| Formula | Symmetry | System | Functional | Remark | Result |
|---|---|---|---|---|---|
| CaZnO2 | Pmmn | - | HSE06 | - | calculated direct band gap 4.556 eV; mh* (harmonic average over directions) 0.853 m₀ |
| ZnCd3S2Te2 | R3m | (0001)-plane biaxial strain: +1%, cell clamped out of plane | HISS+SOC | - | calculated Eg 0.98 eV |
| CsNaInBi | R3m | - | r2SCAN | - | calculated direct band gap 0.820 eV |
| C10H8N2 | P21/c | at 3 GPa | r²SCAN+rVV10 | - | mh* (harmonic average over directions) 2.442 m₀ |
| MnCo2Fe9 | P4/mmm | - | PBEsol | without LO-TO splitting | highest optical phonon frequency at Γ 334 1/cm |
| SnInO3 | P-31m | - | r²SCAN+D3(BJ) | - | mh* (harmonic average over directions) 0.824 m₀ |
| Rh3V2 | I4/mmm | - | MACE-MPA-0 (machine-learned potential) | - | E_f -0.35 eV atom⁻¹ |
| PbClI | C2/m | - | vdW-DF2 | - | calculated direct band gap 2.426 eV |
| Pt3Ti3Ge2Si | Imm2 | (001)-plane biaxial strain: +1.6%, cell clamped out of plane | PBEsol | - | calculated Eg 0.83 eV |
| Be2HgZnTeSe3 | Cm | -1.6% biaxial strain in the (001) plane | PBEsol | - | me* 0.12 m₀ |
| MgMo5Se8 | F-43m | - | r²SCAN+SOC | - | E_f -0.39 eV atom⁻¹ |
| ScZn3AlO6 | R3m | - | PBEsol | - | me* 0.32 m₀ |
| Hg3ZnSTe3 | R3m | - | TPSSh | - | V/N 31.4 Å^3/atom |
| AuPdV2 | P4/mmm | - | LDA | - | lowest zone-centre optic mode frequency (negative when imaginary) 51.79 1/cm |
| AlIn2P3 | C2/m | - | HSE06 | - | calculated Eg 0.00 eV |
| Co6Hf2B | Fm-3m | (001)-plane biaxial strain: +1.5%, cell clamped out of plane | PBEsol | - | D(E) averaged from about 0.2 eV below to about 0.2 eV above EF 0.753 states/eV per atom; spin polarization near EF -11.90 %; highest spin magnetic moment among all atomic sites 0.479 μB; MAE per atom (> 0 for easy axis) 0.004 meV/atom; MAE per unit volume (positive for easy-axis anisotropy) 0.053 MJ/m³; orbital moment of the most magnetic element 0.019 μB |